Simulation summary

Crystal & Case & Method & Remark & Mean I-Ir ICOHP (added I bonded to 3 Ir, in an fcc hollow) [eV] & Mean I-Ir bond order ICOBI (added I bonded to 3 Ir, in an fcc hollow) \\
\hline
initially unpassivated iridium (111) surface with iodine adsorbed to an areal density of 3.9 atoms/nm² & 0.76 nm² supercell & r2SCAN+rVV10 & from a provisional projection & -1.72 & 0.30 \\